First-principles data

Compound & Space group & Theory & Remark & Hole mass (harmonic mean over directions) [m_e] \\
\hline
scandium indium aluminum nitride ScInAl$_{2}$N$_{4}$ & I-4, #82 & DFT-LDA & doubtful & 1.544 \\